We ran rev-vdW-DF2 on CH₃CHCHC* dissociating to CH₃CCHC* + H* on Al/Cu-terminated θ-CuAl₂(101) (remark: not checked against measurements) and found that its reaction energy with each species adsorbed separately is 0.02 eV.

We ran DD-r2SCAN on Si on the C site adjacent to a H interstitial in 4H-carborundum [P6₃mc, no. 186] (C(h) site, total magnetization 0 μ_B (q = +1) and 1 μ_B (q = 0), metastable structure at q = +1) (remark: one charge is never the lowest (negative U); one vibration describes it poorly; from an extrapolated curve; such barriers missed their lab check, and real ones can be far lower) and found that its classical electron-capture energy barrier from the crossing of the configuration-coordinate curves, initial charge +1 is 0.01 eV, its Marcus-theory energy barrier to electron capture, initial charge +1 is 0.00 eV and its Marcus barrier for valence-band hole capture by the 0 charge state is 0.15 eV.